1. (100)-oriented β-ZrF$_{4}$ surface, reaction Zr(CO)* + CO(g) → Zr(CO)2* at a top Zr atom (originally bonded to 6 F), in-plane supercell area: 1.54 nm2: RPBE//r2SCAN+rVV10 (remark: not checked against measurements) reaction energy of ligand uptake 0.36 eV
2. ZnF$_{2}$ (110) surface, reaction Zn* + F* + HCOOH(g) → Zn(HCOO)* + HF(g) at a top Zn atom (originally bonded to 5 F), in-plane supercell area: 1.65 nm2: r2SCAN+rVV10 (remark: not checked against measurements) reaction energy of ligand uptake -0.61 eV
3. adsorbate-free m-ZrO$_{2}$($\bar{1}$11), reaction Zr(HCOO)3* + HCOOH(g) → Zr(HCOO)4* + H* (on O) at a top Zr atom (originally bonded to 6 O), in-plane supercell area: 1.33 nm2: r2SCAN+rVV10 (remark: not checked against measurements; a state may be metastable) reaction energy of ligand uptake -1.11 eV
4. F-covered monoclinic ZrO$_{2}$($\bar{1}$11), 18.0 F atoms/nm², reaction Zr* + F* + Sn(acac)2(g) → Zr(acac)* + SnF(acac)(g) at a top Zr atom (originally bonded to already come out onto the surface, 6.4 Å from its site, and has 6 F), with surface reconstruction, 1.33 nm² surface cell: ωB97M-V//r2SCAN+rVV10 (remark: not checked against measurements; includes a rearrangement of the surface; the surface has many rebuilt forms, and lower ones may exist; the surface is metastable, as it has a lower form) reaction energy of ligand uptake -1.18 eV
5. LaF$_{3}$ (0001) surface, reaction La(OCH3)* + F* + Si(CH3)3(OCH3)(g) → La(OCH3)2* + SiF(CH3)3(g) at a top La atom (originally bonded to 9 F), in-plane supercell area: 1.33 nm2: RPBE//r2SCAN+rVV10 (remark: not checked against measurements) reaction energy of ligand uptake 0.14 eV
6. HfF$_{4}$(100) surface with one added formula unit of HfF$_{4}$, reaction Hf* + pyridine(g) → Hf(py)* (py = pyridine) at the added Hf atom (originally bonded to 6 F), in-plane supercell area: 1.52 nm2: rev-vdW-DF2//r2SCAN+rVV10 (remark: not checked against measurements) reaction energy of ligand uptake -1.52 eV
7. chlorinated m-HfO$_{2}$($\bar{1}$11) with 9.2 Cl/nm², reaction Hf(CH3)* + Cl* + CH4(g) → Hf(CH3)2* + HCl(g) at a top Hf atom (originally bonded to 4 O and 3 Cl), in-plane supercell area: 1.31 nm2: r2SCAN+rVV10 (remark: not checked against measurements; includes the strain of a crowded layer; may include a rearrangement of the surface) reaction energy of ligand uptake 2.18 eV
8. bare r-TiO$_{2}$(110) (r = rutile), reaction Ti(acac)* + Hacac(g) → Ti(acac)2* + H* (on O) at a top Ti atom (originally bonded to 5 O), in-plane supercell area: 1.15 nm2: RPBE//r2SCAN+rVV10 (remark: not checked against measurements; a state may be metastable; crowded by its periodic images; sensitive to the slab's thickness) reaction energy of ligand uptake 1.18 eV
9. fluorinated β-Ga2O3(010), with 11.6 F per nm², reaction Ga* + F* + C2H6(g) → Ga(C2H5)* + HF(g) at a top Ga atom (originally bonded to 3 F and 2 O), 1.37 nm² cell: ωB97M-V//r2SCAN+rVV10 (remark: not checked against measurements; the surface is metastable, as it has a lower form) reaction energy of ligand uptake 1.00 eV
10. amorphous HfOF2, reaction Hf(hfac)* + F* + Hhfac(g) → Hf(hfac)2* + HF(g) at a top Hf atom (originally bonded to 6 F), 1.39 nm² cell: r2SCAN+rVV10 (remark: not checked against measurements; a state may be metastable; crowded by its periodic images; one site of one small amorphous model) reaction energy of ligand uptake -0.30 eV
11. clean (10$\bar{1}$0)-oriented slab of wurtzite ZnO, reaction Zn* + H(Me2amd)(g) → Zn(Me2amd)* + H* (on O) (Me2amd = N,N'-dimethylacetamidinate) at a top Zn atom (originally bonded to 3 O), in-plane supercell area: 1.34 nm2: RPBE//r2SCAN+rVV10 (remark: not checked against measurements) reaction energy of ligand uptake -1.06 eV
12. bare α-Al2O3(0001), reaction Al(acnac)* + Hacnac(g) → Al(acnac)2* + H* (on O) (acnac = 4-iminopent-2-en-2-olate) at a top Al atom (originally bonded to 3 O), 1.37 nm² cell: r2SCAN+rVV10 (remark: not checked against measurements; a state may be metastable; crowded by its periodic images) reaction energy of ligand uptake -2.59 eV
13. InF3(01-12), reaction In* + PMe3(g) → In(PMe3)* at a top In atom (originally bonded to 6 F), 1.17 nm² cell: r2SCAN+rVV10 (remark: not checked against measurements) reaction energy of ligand uptake -1.63 eV
14. am-SiO$_{2}$ with 4.1 F per nm² of surface, reaction Si* + F* + Hacac(g) → Si(acac)* + HF(g) at a top Si atom (originally bonded to 3 O and 1 F), in-plane supercell area: 1.45 nm2: RPBE//r2SCAN+rVV10 (remark: not checked against measurements; a state may be metastable; one patch of a glass that a learned potential made) reaction energy of ligand uptake 1.43 eV
15. amorphous GaF3, reaction Ga(acac)* + F* + Sn(acac)2(g) → Ga(acac)2* + SnF(acac)(g) at a top Ga atom (originally bonded to 5 F), 1.39 nm² cell: HSE06-D3(BJ)//r2SCAN+rVV10 (remark: not checked against measurements; a state may be metastable; one site of one small amorphous model) reaction energy of ligand uptake -0.39 eV
16. CoCl$_{2}$ (10$\bar{1}$4) surface, reaction Co(CH3CN)* + CH3CN(g) → Co(CH3CN)2* at a top Co atom (originally bonded to 5 Cl), in-plane supercell area: 1.49 nm2: RPBE//r2SCAN+rVV10 (remark: not checked against measurements) reaction energy of ligand uptake 0.08 eV
17. amorphous-state AlOF, reaction AlCl2* + F* + HCl(g) → AlCl3* + HF(g) at a top Al atom (originally bonded to 4 F and 2 O), with surface reconstruction, 1.39 nm² surface cell: RPBE//r2SCAN+rVV10 (remark: not checked against measurements; a state may be metastable; one site of one small amorphous model) reaction energy of ligand uptake 1.02 eV
18. bare r-SnO$_{2}$(110) (r = rutile), reaction Sn* + Hacac(g) → Sn(acac)* + H* (on O) at a top Sn atom (originally bonded to 5 O), in-plane supercell area: 1.29 nm2: rev-vdW-DF2//r2SCAN+rVV10 (remark: not checked against measurements; sensitive to the slab's thickness) reaction energy of ligand uptake -2.56 eV
19. (01$\bar{1}$2) surface of α-AlF$_{3}$ at its pentacoordinate site, reaction Al* + F* + Zn(C2H5)2(g) → Al(C2H5)* + ZnF(C2H5)(g) at a top Al atom (originally bonded to 5 F), in-plane supercell area: 1.92 nm2: HSE06-D3(BJ)//r2SCAN+rVV10 (remark: not checked against measurements; a state may be metastable) reaction energy of ligand uptake 1.32 eV
20. AlN(0001), with three F for every four top Al atoms, reaction Al* + F* + SiCl4(g) → AlCl* + SiFCl3(g) at a top Al atom (originally bonded to 3 N and 3 F), in-plane supercell area: 1.33 nm2: rev-vdW-DF2//r2SCAN+rVV10 (remark: not checked against measurements; the polar slab has an unscreened field) reaction energy of ligand uptake -0.50 eV